DFT results

compound, symmetry, system, functional, calculated bandgap energy [eV]
CsKCd2Sb2, "P-3m1, no. 164", "(11-20) facet, 9.6 Å thick", DFT-PBEsol, 0.88
BaZn3Ga, "I4mm, no. 107", "(100) facet, 6.7 Å thick", DFT-HSE06, 0.00
Ta6Co7 mu phase, -, "(10-11) facet, 8.2 Å thick", DFT-r2SCAN, 0.00
Zr2PdSi2, "Immm, no. 71", "(100) facet, 5.7 Å thick", DFT (LDA), 0.00
InBr2, "Pnna, no. 52", "(001) facet, 15.5 Å thick", DFT-HSE06, 3.60
α-LiAlO2, R-3m, -, DFT (LDA), 6.44
Cs2CuMnCl6, "I4/mmm, no. 139", "(100) facet, 14.4 Å thick", DFT-PBEsol, 0.27
Pd4Cu3Sn2, C2/m, -, HSEsol, 0.00
LiAgAlGaS4, I-4, -, AK13, 3.55
Ba2OHI, -, "(100)-oriented film, thickness ≈ 12 Å, indices referred to the ordered cell, Ca substituted for the outermost Ba", DFT-HSE06, 4.38
SrBiAsS6, "P312, no. 149", -, TM, 0.15
ordered PtSe1.8Te0.2, "Cm, no. 8", "2D sheet, N = 2 layers", BEEF-vdW, 0.36